First-principles data

PBEsol ΔSCF on r2SCAN+rVV10 geometries gives a surface Ga atom (bonded to 2 As, and to 2 F of the adsorbate; 0.5 Å below the adsorbate-free surface's top heavy atom) beside reacted ClF3 (split into Cl (on As), F (on As) and 2 × F (on Ga)) on clean GaAs(110) surface (adsorbate coverage of 0.74 per nm²) (remark: its lab check passed, but had no case like this; other products may be lower) a Ga 2p3/2 relative binding energy (substrate line set to zero) of 0.39 eV.
r2SCAN ΔSCF on r2SCAN+rVV10 geometries predicts that a surface Ga atom (bonded to 5 O, and to O of the adsorbate; 1.7 Å below the adsorbate-free surface's top heavy atom) beside the adsorbed product of the step O-H* + AlMe2(OiPr) → O-AlMe(OiPr)* + CH4 on hydroxylated (010) surface of β-Ga2O3 with OH densities of 5.8 nm⁻² (terminal) and 5.8 nm⁻² (bridging) (adsorbate coverage of 0.73 per nm²) (remark: its lab check passed, but had no case like this; the product may have lower forms) has a Ga 2p3/2 relative binding energy (substrate line set to zero) of 0.04 eV, an initial-state component of the Ga 2p3/2 binding energy shift with respect to the substrate line of -0.13 eV and a final-state contribution to the Ga 2p3/2 core-level shift relative to the substrate peak of 0.17 eV.